Simulation summary

a free-standing (101) film of 5 cation layers cut from polar orthorhombic (Pca21) ZrO2, polar axis c, bare; PBEsol on r2SCAN+rVV10 geometries (remark: not checked against measurements; includes the effect of the field from its faces' net charge; it may have no barrier to the lower form; only metastable); surface excess energy per unit area relative to the parent crystal, averaged over both sides: 1.673 J/m2; ΔE_tot w.r.t. the bulk P21/c phase: 826.6 meV per cation